PdCuZn$_2$ (space group No. 123) | PBEsol | mean atomic volume: 13.0 Å^3/atom
Rb$_2$BaThS$_4$ (space group No. 10) | PET-OMat-S+D3(BJ) (machine-learned potential) | bulk modulus B: 35 GPa
BaSrO4 (space group Cmmm) | DSH | computed VBM–CBM gap: 6.19 eV
PdPt$_3$B$_2$ (space group No. 6) | r2SCAN | mean atomic volume: 13.0 Å^3/atom
LaNiAuGa (space group No. 160) | PBEsol | single-crystal elastic constant C13: 74.37 GPa | single-crystal elastic constant C33: 114.1 GPa | single-crystal elastic constant C44: 25.04 GPa | ν$_H$: 0.367 | longitudinal sound speed in the polycrystalline material: 3.677 km s⁻¹ | v$_t$ (polycrystal): 1.687 km s⁻¹
LuHg (space group No. 221), constrained to the LiHg lattice | PBEsol | mean density of states in a window of roughly ±0.2 eV centred on E$_F$: 0.910 states/eV per atom | average electron speed at the Fermi level: 4.359 10⁵ m/s
SrCa2In2As4 (space group C2/m) | r2SCAN | a-axis length: 14.39 Å | b-axis lattice constant: 4.284 Å | c-axis length: 10.98 Å | ρ: 4.410 g/cm3 | avg. NN distance r$_{NN}$: 2.748 Å | ∠(a, c) of the conventional cell: 129.2 degrees
Zr$_2$GaC MAX phase | SevenNet-0 (machine-learned potential) | formation energy: -0.76 eV per atom
BeO2 (space group Pa-3) | r2SCAN | static ε$_r$: 15.2
HfIrCo4 (space group F-43m) | LDA | computed VBM–CBM gap: 0.00 eV
AuCu4 (space group I4/m) | WC | formation energy: -0.01 eV per atom
V$_6$InSb (space group No. 200) | PET-OMat-S (machine-learned potential) | bulk modulus B: 146 GPa